Within HSE06-D3(BJ)//r2SCAN+rVV10, the reaction O-[C6H15Si]* + HfCl4 → O-HfCl3* + [C6H15Si]Cl at a full inhibitor layer of (tert-butyl)(dimethylamino)dimethylsilane (bound by SiMe2(tBu)(NMe2) + H* → SiC6H15* + C2H7N; 2.1 per nm²), less one molecule per cell, on amorphous SiO2 surface with an OH density of 4.1 nm⁻² (cell footprint 1.45 nm²) (remark: not checked against measurements; one patch of a glass that a learned potential made; the slab has a lower form) is found to have a transition-state energy (relative to the separated reactants) of 1.05 eV, an activation barrier (from the adsorbed state) of 2.31 eV, a reaction energy (from the separated reactants to the adsorbed products) of -0.40 eV and a reaction energy (from the separated reactants to the separated products) of 0.18 eV.

The reaction SiMe2(nOct)(NMe2) → SiMe2(nOct)* + NMe2* (SiMe2(nOct)(NMe2) = (dimethylamino)dimethyl(octyl)silane) on amorphous HfO2 surface with an OH density of 6.7 nm⁻² (at a gas pressure of 10 Pa, in a 2.39 nm² simulation cell) was studied in transition-state theory on optB88-vdW//r2SCAN+rVV10 (remark: r2SCAN+rVV10 missed its lab check on sticking probabilities; includes a rearrangement of the surface; one patch of a glass that a learned potential made; with estimated vibrations), where its log10 of the rate constant of the reaction from the adsorbed state in s⁻¹ (250 °C) equals -5.7.

The reaction [C2H6N]* + RuCpEt(CO)2 → [C2H6N]Ru(C5H5)Et(CO)* + CO (RuCpEt(CO)2 = dicarbonyl(cyclopentadienyl)(ethyl)ruthenium) at a full inhibitor layer of bis(dimethylamino)dimethylsilane (bound by SiMe2(NMe2)2 → SiC4H12N* + C2H6N*; 1.1 per nm²), less one molecule per cell, on bare TiN(100) surface (at a gas pressure of 10 Pa, in a 1.78 nm² simulation cell) was studied in transition-state theory on r2SCAN+rVV10 (remark: not checked against measurements; an unconfirmed saddle; with estimated vibrations), where its log10 of the net rate per site in s⁻¹, ignoring competing reactions (150 °C) equals -17.8, its log10 of the net rate per site in s⁻¹, ignoring competing reactions (250 °C) equals -14.8 and its log10 of the net rate per site in s⁻¹, ignoring competing reactions (350 °C) equals -12.7.

(cyclopentadienyl)trimethoxohafnium adsorbed on a full inhibitor layer of aniline (bound by aniline → C6H6N* + ½ H2; 2.7 per nm²) on W(110) (clean surface) (at a gas pressure of 10 Pa, in a 1.48 nm² simulation cell) was studied in transition-state theory on rev-vdW-DF2//r2SCAN+rVV10 (remark: not checked against measurements; with estimated vibrations), where its log10 of the equilibrium fractional coverage by the intact molecule, ignoring reactions (250 °C) equals -8.1.

The reaction Ru(tmm)(CO)3 → Ru(tmm)(CO)2* + CO* (Ru(tmm)(CO)3 = tricarbonyl(trimethylenemethane)ruthenium) at a full inhibitor layer of HCOOH (bound by HCOOH → CHO2* + ½ H2; 6.7 per nm²) on Cu(111) (clean surface) (at a gas pressure of 10 Pa, in a 1.48 nm² simulation cell) was studied in transition-state theory on optB88-vdW//r2SCAN+rVV10 (remark: not checked against measurements; a lower path may exist; from a constrained structure, not a true saddle; the inhibitors move aside, over an unknown barrier; with estimated vibrations), where its log10 of the rate constant of the reaction from the adsorbed state in s⁻¹ (250 °C) equals -4.6.

Bis(ethylcyclopentadienyl)ruthenium adsorbed on a full inhibitor layer of phenol (bound by phenol → C6H5O* + ½ H2; 2.5 per nm²), less one molecule per cell, on Ru(0001) (clean surface) (cell footprint 1.57 nm²) was studied in r2SCAN+rVV10 (remark: not checked against measurements), where its molecular adsorption energy (negative if bound) equals -1.11 eV.